Simulation summary

compound, space group, case, method, remark, "nearest-neighbour distance dNN of Ir (neighbour: F), charge +2 [angstrom]", iridium displacement from the lattice site in the +2 charge state [angstrom], "nearest-neighbour distance dNN of Ir (neighbour: F), charge +1 [angstrom]", iridium displacement from the lattice site in the +1 charge state [angstrom], "nearest-neighbour distance dNN of Ir (neighbour: F), charge 0 [angstrom]", iridium displacement from the lattice site in the 0 charge state [angstrom]
alpha-AlF3, R-3c, Ir on Al's site, HSE, this charge state isn't settled, 1.85, 0.01, 1.92, 0.00, 1.97, 0.00